Simulation summary

Formula, Theory, Remark, Diffusion barrier of the Ta interstitial or interstitialcy along [001] [eV]
diffusion of tantalum along the Σ5 (210)[001] symmetrical tilt grain boundary in body-centered cubic molybdenum, DFT (r2SCAN), this method missed its lab check, 1.33